DFT results

Crystal & Symmetry & Case & Functional & Remark & Surface energy [J/m²] \\
\hline
HfPtGe(210) surface & Pnma & - & DFT (PBEsol) & - & 1.65 \\
HoZnIn & P63/mmc & (11-24) surface & r2SCAN meta-GGA & - & 1.14 \\
AgCdGaSe$_3$(106) surface & I$\bar{4}$2d & - & r2SCAN meta-GGA & - & 0.40 \\
ZrTi$_3$(10$\bar{1}$2) surface & P6$_3$/mmc & - & DFT (PBEsol) & perhaps lowered by a distortion & 2.03 \\
Mg2Ir5AlB2 & P4/mbm & (110) surface & r2SCAN meta-GGA & - & 2.21 \\
NbNi$_4$(103) surface & Imma & no spin & r2SCAN meta-GGA & - & 2.48 \\
AuSbN2 & I-42d & (111) surface & r2SCAN meta-GGA & - & 0.09 \\
HfFeAl(112) surface & Cmcm & - & r2SCAN meta-GGA & - & 2.26 \\